Calculated properties

| Crystal | System | Functional | Remark | Harmonic wavenumber [cm-1] |
|---|---|---|---|---|
| α-cristobalite SiO2(101) slab bearing 4.9 single silanols (≡Si-OH) per square nanometer of surface | band of the B-O stretch of O bonded to B and Si (mixed with the symmetric B-O stretch of OH bonded to B; one mode per cell) at the reacting site before the step B-O-H* + HfCl4 → B-O-HfCl3* + HCl (earlier: BCl3 binds at O-H and loses Cl as HCl, then H2O replaces the grafted group's Cl with OH, releasing HCl (twice)), 1.6 nm² cell | DFT-PBEsol | such values missed their lab check in r2SCAN+rVV10 | 1416 |